Calculated properties

1. ZrS₂, 2D form, cell parameters taken from SnS₂: HSE06@PBE calculated min. direct gap 2.890 eV
2. tetragonal Rb₂CaSnTe₄ (space group I4̄2m, tetragonal): r²SCAN atomic volume 38.9 A^3/atom
3. Be5Fe (space group F-43m), -1.5% uniaxial strain along [001]: PBEsol strain energy 1.437 meV atom⁻¹, uniaxial stress σ (positive in tension) -3.767 GPa
4. TiCo (space group Pnma): PBEsol atomic volume 12.8 A^3/atom
5. monoclinic In₄PbGe₃Te₄ (space group Pm, monoclinic), +0.75% equibiaxial strain in (001): PET-OMat-S+D3(BJ) (machine-learned potential) strain energy 0.833 meV atom⁻¹, average in-plane stress (tensile positive) 0.531 GPa
6. tetragonal V₄Fe₅Ga (space group P4/mmm, tetragonal): OFR2 density of states within about 0.2 eV of the Fermi energy 0.848 states/eV per atom, spin polarisation of the electronic states near the Fermi level 63.82 %, maximum spin magnetic moment on a single atom 1.255 μ_B
7. monoclinic RbTaP₂O₈ (space group C2/m, monoclinic), +0.5% [001] uniaxial strain: HSE06 calculated VBM–CBM gap 5.04 eV
8. rhombohedral BaMgSn₂O₆ (space group R3, rhombohedral): r²SCAN atomic volume 13.2 A^3/atom
9. trigonal Nb₁₀Pb₇ (space group P3̄1m, trigonal), -2.4% equibiaxial strain in (0001): r²SCAN a 8.077 Å, cell length c 6.292 Å, mass per unit volume 11.12 g/cm³, ⟨d_NN⟩ 2.835 Å, shortest Pb nearest-neighbour distance 2.868 Å, longest Pb–neighbour distance in the first coordination sphere 3.893 Å
10. orthorhombic Hg₅ZnSe₅Te (space group Pmm2, orthorhombic): PBEsol E_f -0.24 eV/atom
11. HfTiMo2O10 (space group P-1): PBEsol E_f -2.49 eV/atom
12. trigonal Mg₄Zn₄S₇Se (space group P3m1, trigonal), -1.5% equibiaxial strain in (101̄0): r²SCAN calculated VBM–CBM gap 2.63 eV
13. In2Al4As5Sb (space group P3m1), +1% biaxial strain in the (0001) plane: HSE06 atomic volume 26.1 A^3/atom
14. tetragonal BaPt₃B (space group P4mm, tetragonal): SCAN (remark: doubtful: it includes the strain energy of another functional's geometry) E_f -0.54 eV/atom
15. LiBa2PtO6 (space group P4/mmm), P4/mmm order with 67% unlike pairs: r²SCAN mass per unit volume 7.087 g/cm³, ⟨d_NN⟩ 2.149 Å
16. InGa2 (space group I4/mmm), +3% biaxial strain in the (001) plane, other dimensions held: HSE06 density of states within about 0.2 eV of the Fermi energy 0.391 states/eV per atom, ⟨v_F⟩ 14.09 10⁵ m/s